Computed values

According to r²SCAN, Fe interstitial migration in α-quartz SiO2 (No. 154) (path: the lowest for long-range travel along one line, charge +1) (remark: not checked against measurements) has a migration barrier of 0.12 eV and a volume of migration, defined as +∂Em/∂p of -3.5 Å³.
According to optB86b-vdW on r²SCAN geometries, Au migration by the vacancy mechanism in CuAl2 (I4/mcm) (on Al's site, paired with a vacancy of Al) (remark: not checked against measurements; an upper bound; activation energies built on it missed their lab check) has an Em along [001] of 0.40 eV, an upper bound on the migration barrier within the (110) plane of 0.62 eV, an upper-bound activation energy for migration in three dimensions of 0.76 eV and a highest saddle-point energy for solute jumps, relative to the most stable solute–vacancy pair of 0.37 eV.
At the HSE06 on r²SCAN geometries level, Cu migration by the vacancy mechanism in NbC (Fm-3m) (on C's site, paired with a vacancy of C) (remark: not checked against measurements; a hybrid on so coarse a k-mesh is unreliable in a metal; activation energies built on it missed their lab check) shows a migration energy for three-dimensional diffusion of 2.67 eV.
According to r²SCAN, Ti-vacancy-assisted migration of Ti-site Ag in C54-TiSi2 (path: the lowest for long-range travel along one line) (remark: not checked against measurements) has a migration barrier of 4.33 eV.
According to r²SCAN, the Al adatom on Al/Cu-terminated D513 Cu2Al3(11-20) (without surface reconstruction) (remark: this method missed its lab check on pure metals' adatoms; this ideal face wouldn't be stable in equilibrium) has a migration barrier parallel to [001] of 0.62 eV and a barrier height for migration crosswise to [001] of 1.31 eV.
According to r²SCAN, Ni-vacancy-assisted migration of Ni-site Pt in orthorhombic NiSi (No. 62) (path: the lowest for long-range travel along one line) (remark: not checked against measurements) has a migration barrier of 2.59 eV.
At the GGA-PBEsol level, Si_i in IrSi (No. 62) (remark: the same calculation in r2SCAN missed its lab check on diffusion in compounds; the perfect crystal would probably distort at 0 K; the crystal distorts easily, so it may depend on the cell) shows a b-axis migration barrier of 0.51 eV and a c-axis migration barrier of 0.51 eV.
According to GGA-PBEsol, N-vacancy-assisted migration of N-site P in rock-salt ZrN (path: the lowest for long-range travel) (remark: not checked against measurements) has a migration barrier of 3.82 eV, a volume of migration, defined as +∂Em/∂p of 3.7 Å³, a strain derivative of the migration barrier for biaxial strain in the (001) plane (tensile positive), minimum over orientations of -390 meV/%, a maximum ∂Em/∂ε_biax over orientations, (001) plane, tensile strain positive of 45 meV/%, a (∂Em/∂ε)_min over orientations, uniaxial stress along [100], tension positive of -163 meV/% and a maximum strain derivative of the migration barrier over orientations, uniaxial stress along [100] (tensile strain positive) of 201 meV/%.
At the optB86b-vdW on r²SCAN geometries level, Ti diffusion via vacancies in Ti2CN (No. 141) (ordered alloy, self-diffusion of a constituent element) (remark: not checked against measurements; activation energies built on it missed their lab check) shows a migration energy for three-dimensional diffusion of 4.56 eV.
According to optB86b-vdW on r²SCAN geometries, Ni interstitial migration in TiN (No. 225) (remark: not checked against measurements) has a migration energy for three-dimensional diffusion of 1.19 eV and a solution energy at the highest saddle point, relative to bulk Ni of 7.22 eV.
According to r²SCAN, Al–vacancy pair on the Pt sublattice in Pt2Al3 (No. 164) (remark: this method missed its lab check on diffusion in compounds; a lower path may exist) has a basal-plane migration energy of 2.43 eV, a basal-plane diffusion activation energy Q, E_f + Em, stoichiometric composition at 300 °C of 5.74 eV, an activation energy for basal migration, measured from the lowest-lying metastable configuration on the path of 2.37 eV, a c-axis migration barrier of 3.35 eV, an activation energy for diffusion along c (formation + migration), stoichiometric crystal at 300 °C of 6.66 eV and a migration barrier along the c axis relative to the lowest metastable state on the path of 3.29 eV.
At the RPBE level, O migration by the interstitial mechanism in Ta (Im-3m) (path: the lowest for long-range travel) shows a migration barrier of 0.90 eV.